Calculated properties

Crystal  Space group  Case  Functional  First inflection point of the B K-edge with a full core hole [eV]  Photon energy of the first B K-edge NEXAFS peak (FCH) [eV]  X-ray absorption cross section at the first maximum of the boron K edge in the full-core-hole approximation [Mb]  Photon energy of the most intense B 1s NEXAFS resonance with a full core hole [eV]
NH4BF4  F-43m  element: B, hole: whole  r2SCAN, with a whole hole  198.7  199.1  32.629  199.1